Computed values

Formula & Symmetry & System & Functional & Remark & Result \\
\hline
Mg2ZnCl6 & C2/m & sheet, 2 layers & PBE+D3(BJ) & - & average nearest-neighbour interatomic distance 2.485 angstrom; thickness d from the bottommost to the topmost atom 8.672 angstrom; average spacing between adjacent layers 5.893 angstrom \\
hexagonal YSeH & P-6m2 & Sb_Se, 1 out of 8 & DFT-HSE06 & - & calculated largest eigenvalue gap in the neighborhood of the Fermi level 1.951 eV; calculated energy separation between the highest filled and lowest empty states 0.000 eV; net spin magnetic moment per cell 0.987 μ_B; highest spin magnetic moment among all atomic sites 0.290 μ_B \\
tetragonal Sn3Mg5K2 & I4/mmm & Au_Mg (14-fold site), 20% Au substitution & DFT-PBEsol & - & electronic DOS in a window of about ±0.4 eV centered on the Fermi energy 0.403 states/eV per atom \\
monoclinic Ga3In5P4Sb4 & Pm & - & DFT-PBEsol & - & mean In–neighbor distance (4 nearest neighbors) 2.655 angstrom; mean Ga–neighbor distance (4 nearest neighbors) 2.570 angstrom \\
tetragonal Ti5Te4 & I4/m & neutral N_i, 27-atom supercell, Te-rich conditions & PET-OMAD-S (machine-learned potential) & - & defect formation enthalpy ΔHf -3.55 eV \\
tetragonal Ag2SrSi2 & I4/mmm & (100) surface, 6.5 Å thick film & DFT (LDA) & - & γ_surf 1.20 J m⁻² \\
Al6TeS2Se3 & - & nanosheet & HSE06+D3(BJ) & doubtful & electron affinity χ 3.61 eV \\
WMoS2Te2 & P-6m2 & neutral H interstitial, 24-atom cell, from the pure elements & r2SCAN+rVV10 & doubtful: it includes the strain energy of another functional's geometry & defect formation enthalpy ΔHf 0.41 eV \\
scheelite-type NaO4I & I41/a & (001) surface, 5.9 Å film & DFT-r2SCAN & - & γ_surf 0.25 J m⁻² \\
SnGeO4 & Cmmm & - & DFT-PBE & - & calculated largest eigenvalue gap in the neighborhood of the Fermi level 1.002 eV; calculated energy separation between the highest filled and lowest empty states 1.002 eV \\
rhombohedral Mo2NbTaO11 & R3m & nanosheet, 2-layer stack & HSE06@PBE & doubtful & electron affinity χ 5.81 eV \\
BaSeS & Cc & - & PET-OMat-S (machine-learned potential) & - & volume per atom 32.6 Å³ per atom \\